Simulation summary

Task: estimate the HSE result for NiIrGe₂(010) surface (Pmc2₁, #26) (slab thickness = 11.9 Å).
Answer: work function 4.81 eV

Task: estimate the HSE result for AlMo(100) surface (P4/nmm, #129) (slab thickness = 8.0 Å).
Answer: work function 4.04 eV

Task: estimate the r²SCAN result for Al₄NiLa₂Ge₂(100) surface (I4/mmm, #139) (slab thickness = 8.5 Å).
Answer: work function 3.48 eV

Q: What does GGA-PBEsol give for GaNiV₄(010) surface (Cmmm, #65) (slab thickness = 6.2 Å)?
A: The work function is 5.26 eV.

Task: estimate the GGA-PBEsol result for PdRuP(110) surface (F-43m, #216) (slab thickness = 9.8 Å).
Answer: work function 4.81 eV

Task: estimate the rev-vdW-DF2 result for a (100) slab of Co₅Ta₄ (t_film ≈ 12 Å, surface ∥ parent {110}_cubic, outermost Co → Rh).
Answer: work function 4.53 eV

Task: estimate the MS1 result for V₅TaC₆(010) surface (C2/m, #12) (slab thickness = 4.4 Å).
Answer: work function 4.30 eV

Task: estimate the HSE result for a (100) slab of Sc₅SbSe₅ (≈12-Å-thick layer, indices in the ordered crystal's lattice basis) (remark: doubtful: this k-mesh is coarse for a metal).
Answer: work function 3.78 eV

Q: What does MS0 give for CuMgSb(10-10) surface (P6₃mc, #186) (slab thickness = 3.7 Å)?
A: The work function is 4.44 eV.

Task: estimate the GGA-PBEsol result for the (10-10) surface of Mg2Pd3Sn (P-3m1) (11.7 Å film).
Answer: work function 3.74 eV

Q: What does MS-PBEl give for a 2D slab of Ni₂TaS₃ (P2₁/m, #11) (2 layers thick)?
A: The work function is 5.23 eV.

Task: estimate the GGA-PBEsol result for Ga₂Cu₃NiHf₂(11-20) surface (P3m1, #156) (slab thickness = 6.2 Å).
Answer: work function 4.80 eV

Q: What does HSE give for Pd₃Pt₂Y(0001) surface (R-3m, #166) (slab thickness = 7.0 Å)?
A: The work function is 4.11 eV.

Task: estimate the HSE12 result for Sn₂AuPdLa(100) surface (P4/nmm, #129) (slab thickness = 6.9 Å).
Answer: work function 4.08 eV

Q: What does r²SCAN give for Mo₂V₃Nb₂(0001) surface (R-3m, #166) (slab thickness = 18.7 Å)?
A: The work function is 3.79 eV.

Task: estimate the r²SCAN result for a (11-20) slab of Cu₂AuLa (≈9-Å-thick layer, indices in the ordered crystal's lattice basis).
Answer: work function 3.67 eV

Task: estimate the GGA-PBEsol result for Sn₂InMg₇(100) surface (I4/mmm, #139) (slab thickness = 7.2 Å).
Answer: work function 3.95 eV

Task: estimate the r²SCAN result for a P atom occupying a Se lattice site (site 1 of 8) in a sheet of ordered Hf₀.₅Ti₀.₅TaSe₄ (substituted fraction x = 1/32) (remark: doubtful: the cells may differ in a second way, such as a distortion that only some of them made, so their differences needn't come from the stated change).
Answer: work function 5.23 eV

Task: estimate the HSE result for Au₆SrSi(10-10) surface (R-3m, #166) (slab thickness = 9.7 Å).
Answer: work function 4.19 eV

Task: estimate the GGA-PBEsol result for Pd₂LaGeSb(110) surface (P4/nmm, #129) (slab thickness = 4.5 Å).
Answer: work function 4.23 eV

Task: estimate the r2SCAN+rVV10 result for the (001) surface of Nb4CrN5 (I4/m) (4.3 Å film).
Answer: work function 2.96 eV

Q: What does HSE give for Al₂CuRu₃(10-10) surface (P-3m1, #164) (slab thickness = 10.9 Å)?
A: The work function is 4.80 eV.

Q: What does HSE give for Cu₅PdY₆(010) surface (Cmmm, #65) (slab thickness = 21.8 Å)?
A: The work function is 3.19 eV.

Q: What does GGA-PBEsol give for Cu₂LaP₂(101) surface (I4/mmm, #139) (slab thickness = 11.0 Å)?
A: The work function is 4.79 eV.

Task: estimate the DFT-LDA result for Al₃CuMg₃Ge₂(10-10) surface (P-62m, #189) (slab thickness = 5.8 Å) (remark: doubtful).
Answer: work function 4.33 eV

Task: estimate the r²SCAN result for the (11-20) surface of Mg4Au3Cu (R-3m) (6.8 Å film).
Answer: work function 4.01 eV

Task: estimate the TASK result for GaPdSc(10-10) surface (P-62m, #189) (slab thickness = 12.6 Å).
Answer: work function 3.26 eV

Q: What does r²SCAN give for Ni₃Ge(100) surface (Pmmn, #59) (slab thickness = 8.1 Å)?
A: The work function is 4.97 eV.

Task: estimate the DFT-LDA result for a (110) slab of AlCuCoIr (thickness ≈ 8 Å, Ga substituted for the outermost Al).
Answer: work function 4.98 eV

Q: What does SG4 give for AlPt₈(100) surface (I4/mmm, #139) (slab thickness = 16.5 Å)?
A: The work function is 5.07 eV.

Task: estimate the GGA-PBEsol result for Ni₂ScP₂(100) surface (I4/mmm, #139) (slab thickness = 5.6 Å).
Answer: work function 4.40 eV

Task: estimate the GGA-PBEsol result for AlCo₂W(110) surface (P4/mmm, #123) (slab thickness = 7.6 Å).
Answer: work function 4.84 eV